Formula; Symmetry; System; Theory; Remark; Result
MgCd2Zn2O5; R3m; -; r2SCAN+rVV10; -; m_e* 0.16 m0
NbTi₃Si₂Ge₂; Pmmm; -; MACE-MPA-0 (machine-learned potential); -; ΔH_f -0.44 eV atom⁻¹
Zr3GaC; Pm-3m; -; HSE; without LO-TO splitting; highest phonon wavenumber at q = 0 (without LO–TO splitting) 613 cm⁻¹
Sc₂ZnO₄ (scandium zinc oxide); R3m; -; PET-OMat-S (machine-learned potential); -; bulk modulus B 149 GPa
YRu₂P₂ (yttrium ruthenium phosphide); I4/mmm; sheared by +3.38% between the [100] and [001] axes; AM05; -; DOS within ~0.2 eV of E_F 0.382 states/eV per atom
LaGeTaO6; P-31c; -; DFT-LDA; doubtful; hole eff. mass (directional harmonic avg.) 4.797 m0
Cr₃N₂ (chromium nitride); R3̄m; -; GGA-PBEsol; doubtful; bulk modulus B 196 GPa
SrBi₂ZrO₆ (strontium bismuth zirconium oxide); R3̄; -; GGA-PBEsol; -; "isotropic shear modulus μ (Hill approximation) 41.68 GPa; aggregate Young's modulus Y (VRH) 105.7 GPa; elastic stiffness coefficient c11 151.3 GPa; elastic stiffness coefficient c12 71.68 GPa; elastic stiffness coefficient c13 34.14 GPa"
intermetallic SrTa₂Pt₂; I4/mmm; -; r²SCAN; -; ΔH_f -0.41 eV atom⁻¹
Li₂TeF₆; P3̄1m; -; DD-RSH-CAM; -; calculated E_g (direct) 7.915 eV
Mg₂Zn₃SSe₄; R3m; (101̄0) in-plane biaxial strain of +0.8%; GGA-PBEsol; without LO-TO splitting; highest phonon wavenumber at q = 0 (without LO–TO splitting) 329 cm⁻¹
ScBrI₂; P2₁/m; -; r²SCAN; doubtful; hole eff. mass (directional harmonic avg.) 0.544 m0
Ga₂Al₃N₃P₂; R3m; at p = 5 GPa; r²SCAN; -; "cell parameter a 3.355 Å; c-axis length 42.21 Å; crystal density 3.927 g/cm3; mean nearest-neighbour (NN) spacing 1.983 Å; shortest P–X distance (X in the first shell) 2.207 Å; longest center-to-vertex distance in the P coordination polyhedron 2.318 Å"
AuAgS₄ (gold silver sulfide); P2/c; -; r²SCAN; -; avg. 1NN shell distance (S site) 2.471 Å
intermetallic Ca₂Co₃Au; R3̄m; +2% (101̄0) biaxial strain, out-of-plane dimension fixed; CHGNet 0.3.0 (machine-learned potential); -; "E_strained − E_unstrained 7.799 meV per atom; average in-plane normal stress (+ tensile, − compressive) 3.298 GPa"
intermetallic Ti₂ZrAl₆; P6/mmm; -; PBEsol+SOC; -; DOS within ~0.2 eV of E_F 0.771 states/eV per atom